Calculated properties

DFT-PBEsol predicts that the (10-12) surface of MgIr2 [P63/mmc] has a workfunction of 4.6 eV.